DFT results

Ag2FeCuP2O8 (space group P-4); PBEsol+DMFT; long-time d-shell moment in the paramagnet (maximum over sites): 3.827 Bohr magnetons; highest instantaneous on-site magnetic moment of the d electrons: 3.852 Bohr magnetons
NaSr3Pd (space group I4mm); PET-MAD-S 1.6 (machine-learned potential); Voigt–Reuss–Hill shear modulus: 6.94 GPa; VRH-averaged elastic modulus E: 17.83 GPa; second-order elastic constant C11: 33.80 GPa; second-order elastic constant C12: 10.70 GPa; second-order elastic constant C13: 6.72 GPa; second-order elastic constant C33: 17.03 GPa
ZrNbZn6 (space group Amm2); PET-MAD-S 1.6 (machine-learned potential); volume per atom: 15.6 Å3/atom
Zn5HgSe3Te3 (space group P3m1); SevenNet-l3i5 (machine-learned potential) (remark: without LO-TO splitting); highest-frequency Γ mode without LO–TO splitting: 196 cm-1